Calculated properties

Calculations on Na2H4NiSe2O10 (P-1) (under biaxial strain of -1% in the (100) plane) with PBE (remark: doubtful: the differences between the cells may be largely numerical noise or rounding) yield a directionally averaged hole effective mass (harmonic mean) of 7.180 m_0.
With r2SCAN, we obtain for Sr2NiWO6 (Fm-3m) (on the lattice of Ba2NiWO6) (remark: doubtful) a directionally averaged hole effective mass (harmonic mean) of 0.710 m_0.
Calculations on MgSc2GeO6 (P21/c) (external pressure of 10 GPa) with PBEsol yield a directionally averaged hole effective mass (harmonic mean) of 1.225 m_0.
With r2SCAN+D3(BJ), we obtain for InGa5Al2Se8 (P3m1) a directionally averaged hole effective mass (harmonic mean) of 0.364 m_0.
Calculations on SnZnGe2N4 (Cm) with vdW-DF (remark: doubtful: the gap is so narrow that the bands may be inverted) yield a directionally averaged hole effective mass (harmonic mean) of 0.805 m_0.
Calculations on Sc6GaAlN8 (P3m1) with PBE yield a directionally averaged hole effective mass (harmonic mean) of 0.374 m_0.
Calculations on CdSO4 (cadmium sulphate) (Cmcm) with PBEsol yield a directionally averaged hole effective mass (harmonic mean) of 1.473 m_0.
Calculations on KMnI3 (P63/mmc) with TPSS yield a directionally averaged hole effective mass (harmonic mean) of 1.445 m_0 and a highest spin magnetic moment among all atomic sites of 4.486 μ_B.
Calculations on a 2D slab of GeScSbTe4 with PBE yield a directionally averaged hole effective mass (harmonic mean) of 0.285 m_0.
With optB88-vdW, we obtain for LiCuIn2Te4 (I-4) (under biaxial strain of +1% in the (001) plane) a directionally averaged hole effective mass (harmonic mean) of 0.219 m_0.
Calculations on ScInSiGeO7 (C2) (C2 order with 100% unlike pairs) with LAK (remark: doubtful) yield a directionally averaged hole effective mass (harmonic mean) of 2.241 m_0.
Calculations on ScPb2NbO6 (Pmm2) ((010) plane strained biaxially by -3%, remaining dimensions unchanged) with mBJ yield a directionally averaged hole effective mass (harmonic mean) of 0.552 m_0.